[DFT-r2SCAN] low-density non-crystalline InGaZnO₄ (mass density 4.75 g/cm³), O atom (bonded to 2 In and 1 Ga; 3.16 Å from the defect) at interstitial H (charge +1; as a hydroxyl; nearest metals Zn at 2.4 Å, In at 2.5 Å, Zn at 2.6 Å, Ga at 3.3 Å and Ga at 3.7 Å) (remark: such values missed their lab check; a learned potential made the glass): quadrupole coupling C_Q of ¹⁷O = 4.97 MHz, field-gradient asymmetry η = 0.19
[DFT-PBEsol] tetragonal (P42/nmc) HfO2 with Al on 6.25% of the cation sites and Nb on 6.25% of the cation sites, clamped to the polar phase's (001) plane at 0% biaxial strain, in its own lowest orientation, one quasi-random Hf28Al2Nb2O64 cell (remark: the same calculation in r2SCAN+rVV10 missed its lab check; the tetragonal cell is distorted, and is tetragonal only on average): mean static permittivity (at fixed strain) = 24.7, static permittivity normal to the film (at fixed strain, with its fourfold axis in the film's plane) = 29.8, lowest principal static permittivity (at fixed strain) = 17.3, middle principal static permittivity (at fixed strain) = 26.9, highest principal static permittivity (at fixed strain) = 30.0
[LAK on r²SCAN geometries] amorphous In-Ga-Zn oxide (In:Ga:Zn = 10:1:1), O atom (bonded to 2 In and 1 Ga; 3.79 Å from the defect) at interstitial H (charge -1; as a hydroxyl; nearest metals Zn at 2.3 Å, Ga at 2.4 Å, In at 2.6 Å, In at 2.6 Å and In at 2.9 Å) (remark: such values missed their lab check; a learned potential made the glass; it may ionize in a larger cell; metals trap two of the electrons, and in HSE06 such forms are almost never as stable as charge +1; includes a lasting rearrangement of the glass): quadrupole coupling C_Q of ¹⁷O = 5.54 MHz
[r²SCAN on HSE06 geometries] low quartz (silicon(IV) oxide), Cu interstitial, charge 0, spin 1/2, about C2 symmetry, nucleus: O with 2 Si at 1.60 to 1.64 Å, 3.56 Å from the atom with the most spin, mean of 2 alike (remark: this charge is never the stable one; in a test radical the isotropic part was over 25% off the all-electron value): isotropic ¹⁷O hyperfine coupling a = -9.60 MHz, axial ¹⁷O hyperfine coupling b (A∥ = a + 2b) = -1.70 MHz
[r²SCAN+rVV10] OH on the bare (110) surface of rutile SnO₂, intact molecule, surface coverage 0.78 nm^-2: shortest bond from adsorbate O to surface Sn = 2.07 Å, largest change in O-H bond length on adsorption = -0.006 Å
[PW6B95-D3(BJ)//ωB97X-D3(BJ)] gas-phase silylation reaction ZnCl₂ + Si₂H₆ → Zn(SiH₃)Cl + SiH₃Cl (remark: not checked against measurements): reaction enthalpy at 298 K = -5.0 kJ/mol
[r²SCAN on HSE06 geometries] beta-trisilicon tetranitride, Si vacancy defect, charge 0, spin 1, about Cs symmetry, nucleus: Si with 4 N at 1.73 to 1.74 Å, 4.38 Å from the atom with the most spin, mean of 2 alike (remark: the isotropic part lacks core polarization): isotropic ²⁹Si hyperfine coupling a = -1.78 MHz, axial ²⁹Si hyperfine coupling b (A∥ = a + 2b) = -0.36 MHz
[a collision-limit estimate on PBE0-D3(BJ)] gas-phase reaction Ti(OMe)3(OiPr) → Ti(OMe)2(OiPr) + OMe (remark: not checked against measurements): log10 of an upper bound on the high-pressure rate constant in s⁻¹ (200 °C) = -21.0, log10 of an upper bound on the high-pressure rate constant in s⁻¹ (300 °C) = -13.8, log10 of an upper bound on the high-pressure rate constant in s⁻¹ (400 °C) = -8.7
[LAK on r²SCAN geometries] amorphous indium-gallium oxide (1:5 In:Ga), O atom (bonded to 1 In and 2 Ga at 1.81 to 2.32 Å), quenched structure 1, no defects (remark: such values missed their lab check; a learned potential made the glass): quadrupole coupling C_Q of ¹⁷O = 4.69 MHz
[r²SCAN + dilute-defect thermodynamics] Pd2Al3 [P-3m1], Pd on Al's site, the 2d Al site (remark: not checked against measurements): effective formation energy at low temperature (stoichiometric crystal) = 2.36 eV
[RPBE//rev-vdW-DF2] decomposition of surface-bound ZnF₂ to surface-bound ZnF and fluorine adatom on Rh(111): activation barrier from the adsorbed reactant = 0.18 eV, energy of the transition state relative to the gas-phase reactant = -0.49 eV
[optB88-vdW//rev-vdW-DF2] the reaction ScCp3* → Sc(cyclo[CCHCHCHCH])Cp2* + H* on Al/Sc-terminated Al3Sc(111) (remark: the same calculation in rev-vdW-DF2 missed its lab check; a lower path, on which other bonds change too, may exist): activation barrier from the adsorbed reactant = 1.02 eV, energy of the transition state relative to the gas-phase reactant = -0.49 eV
[DFT-r2SCAN] wurtzite AlN co-doped with Mg (8.33% of cation sites) and Zr (8.33% of cation sites), (0001) growth plane, +2% biaxial strain, disorder represented by a single quasi-random Al₄₀Mg₄Zr₄N₄₈ supercell (remark: not checked against measurements): static permittivity perpendicular to c (at fixed strain) = 8.97, static permittivity along c (at fixed strain) = 11.92
[DFT-PBEsol] Os₂Al₃ [I4/mmm], Al vacancy defect (remark: the same calculation in r2SCAN missed its lab check on diffusion in compounds; uses lower magnetic states in which it wasn't relaxed): migration barrier (in the basal plane) = 0.89 eV, activation energy of diffusion, formation plus migration (in the basal plane, stoichiometric crystal at 300 °C) = 3.26 eV, migration barrier (along c) = 2.13 eV, activation energy of diffusion, formation plus migration (along c, stoichiometric crystal at 300 °C) = 4.50 eV
[r²SCAN+rVV10//PBE0-D3(BJ)] gas-phase reaction AlH2(hfac) → AlH2 + hfac, hfac: hexafluoroacetylacetonate (remark: not checked against measurements): reaction enthalpy at 298 K = 567.8 kJ/mol
[ωB97M-V//ωB97X-D3(BJ)] gas-phase dissociation SiMe2(nPr)⁻ → SiMe(nPr) + CH3⁻ (remark: not checked against measurements): dissociation energy at 0 K = 3.53 eV
[ωB97M-V/C-PCM//B3LYP-D4] cleavage of the Si–O bond of the borosilicate glass model cluster SiF₃-OB(OH)₃⁻ by aqueous HF, 3 additional explicit water molecules, 1 M etchant, associative mechanism (remark: this method missed its lab check): Gibbs energy of the third intermediate relative to the separated reactants (adduct, 25 °C) = -28.2 kJ/mol, Gibbs energy of the fourth intermediate relative to the separated reactants (adduct, 25 °C) = -20.8 kJ/mol, Gibbs energy of the fifth transition state relative to the separated reactants (Si-O breaks, 25 °C) = -2.0 kJ/mol, Gibbs energy of the product complex relative to the separated reactants (25 °C) = -17.1 kJ/mol
[DFT-HSE06] wurtzite AlN [P63mc], O on N's site, charge +1: on-site force constant of O (softest direction) = 12.8 eV/Å², on-site force constant of O (intermediate direction) = 13.1 eV/Å², on-site force constant of O (stiffest direction) = 13.1 eV/Å²
[DFT-r2SCAN] t-phase ZrO₂ (space group P42/nmc) with 6.25 cation% Ge, εxx = εyy = +1% referred to the polar phase's (001) plane, this phase's own lowest-energy orientation, one SQS realization, Zr₃₀Ge₂O₆₄ (remark: the same calculation in r2SCAN+rVV10 missed its lab check; the tetragonal cell is distorted, and is tetragonal only on average): energy relative to the polar Pca21 film = -10.9 meV per formula unit
[r²SCAN+rVV10] isolated slab with 3 metal-atom layers built from bulk ferroelectric Pca21 ZrO₂ in the (111) orientation, polar c axis, F⁻ adsorption on the positive face and F-for-O substitution on the negative face, 1 of each per 46 Å² surface cell (remark: not checked against measurements): mean bond length in cation layer 1 (counted from the polarization's positive face) = 2.129 Å, mean bond length in cation layer 2 (counted from the polarization's positive face) = 2.146 Å, mean bond length in cation layer 3 (counted from the polarization's positive face) = 2.122 Å
[DFT-r2SCAN] amorphous indium gallium zinc oxide with an atomic ratio of In:Ga:Zn = 2:1:1, Ga atom (bonded to 5 O; 3.41 Å from the defect) at interstitial H (charge -1; as H on metal; nearest metals In at 1.7 Å, In at 2.1 Å, Zn at 2.5 Å, In at 3.2 Å and In at 3.4 Å) (remark: not checked against measurements; a learned potential made the glass; usually not the lowest form at this charge; includes a lasting rearrangement of the glass; without the cell's charged background, about 0.2 eV higher per unit of positive charge; with the core hole its sign may differ): initial-state Ga 1s binding-energy shift (relative to its element's mean in the defect-free film) = -0.01 eV, initial-state Ga 1s binding-energy shift (relative to the same atom without the defect) = 0.05 eV
[DFT-r2SCAN] β-Ga2O3 [C2/m], Mn migration by the interstitial mechanism, path: the lowest for long-range travel along one line, charge +2 (remark: a rival form or path lies close; the supercell may bias an open shell's anisotropy; not checked against measurements): migration barrier at a hydrostatic volume change of -1.5% = 0.550 eV, migration barrier at a hydrostatic volume change of +1.5% = 0.675 eV, migration barrier at +2% biaxial strain in the (001) plane = 0.475 eV, migration barrier at -1% strain under uniaxial stress along [100] = 0.656 eV, migration barrier at +1% strain under uniaxial stress along [100] = 0.571 eV
[r²SCAN-D4//ωB97X-D3(BJ)] the gas-phase ion-pair formation e⁻ + SiCl2(OEt) → SiCl(OEt)⁺ + Cl⁻ + e⁻ (remark: not checked against measurements): thermochemical threshold energy at 0 K = 8.12 eV
[scalar-relativistic LDA] technetium–palladium neutral-atom pair in isolation, lowest-energy electronic solution found, vs. two non-interacting atoms (remark: not checked against measurements): interaction energy (2.2 Å apart) = -3.700 eV
[r²SCAN+rVV10//rev-vdW-DF2] the reaction COH* → OH* + C* on Mo/Si-terminated tetragonal MoSi2(110) (remark: not checked against measurements): reaction energy (each species adsorbed separately) = -0.88 eV
[rev-vdW-DF2//r²SCAN+rVV10] anatase TiO₂(101) without adsorbates, etch step CF4(g) → CF3 (on 1 O) + F (on 1 Ti) (CF4 breaking its C-F bond), 1.16 nm² supercell (remark: not checked against measurements): activation barrier (from the adsorbed state) = 2.25 eV, transition-state energy (relative to the separated reactants) = 2.06 eV, reverse barrier = 3.19 eV, overall barrier (largest rise from any state to a later one) = 2.25 eV
[rev-vdW-DF2] CdMe2 adsorbed on bare Cu(111), intact molecule, surface coverage 1.14 nm^-2 (remark: at best metastable, as a reacted form is lower in r2SCAN+rVV10): shortest bond from adsorbate Cd to surface Cu = 2.86 Å
[r²SCAN+rVV10//rev-vdW-DF2] CCHO* + O* → CCO* + OH* on Mo(321) (remark: not checked against measurements): reaction energy (each species adsorbed separately) = 0.74 eV
[transition-state theory on RPBE//r²SCAN+rVV10] H/Si(111) at a coverage of one H on every top-layer Si atom, etch step (*Si)GeH2F + H2O(g) → *SiH + GeH2F(OH)(g) (H2O breaking the last Ge-Si back bond), cell area 1.15 nm² (remark: r2SCAN+rVV10 missed its lab check on barriers): log10 of the rate of crossing the barrier in s⁻¹ (from the gas at 1 Torr, per free site, 25 °C) = -25.2, log10 of the rate of crossing the barrier in s⁻¹ (from the gas at 1 Torr, per free site, 250 °C) = -13.4, log10 of the rate of crossing the barrier in s⁻¹ (from the gas at 1 Torr, per free site, 600 °C) = -7.0
[r²SCAN with HSE06 band edges] zinc monoxide, Ag dopant on a Zn site, under the most favourable growth conditions for the dopant, Δμ_Ag = 0 eV and Δμ_Zn = -2.18 eV relative to the elemental phases (remark: not checked against measurements): formation energy with Fermi level at valence band top (charge -1) = 3.52 eV
[PW6B95-D3(BJ)//ωB97X-D3(BJ)] SiH₃N(CH₃)₂ + OH → SiH₂N(CH₃)₂ + H₂O (abstraction, gas phase): reaction enthalpy at 298 K = -122.2 kJ/mol
[rev-vdW-DF2] cyclo[CH2CH2CH2CH2CH2] adsorbed on Si-terminated TaSi2(10-12): zero-point energy change on adsorption = 0 eV, net Bader charge on the adsorbate = -0.06 e, work function change on adsorption (one adsorbate per 1.53 nm²) = -0.11 eV, highest harmonic wavenumber of the adsorbate = 2992 cm-1